Calculated properties

Calculations on La3SnC [Pm-3m, cubic] with r²SCAN+rVV10 yield a density of 6.46 g/cm3, a formation energy ΔE_cp relative to the most competing phases of -22 meV/atom, a cohesive energy (E_coh) of 5.40 eV/atom and a D(E_F) of 0.48 per eV per atom.
Calculations on a Zn_i center in AgTaO3 [R-3c, rhombohedral] with r2SCAN (remark: may include the filling of a band) yield a binding energy E_b of one inserted Zn atom of -3.07 eV and a voltage for inserting one zinc atom of -1.54 V.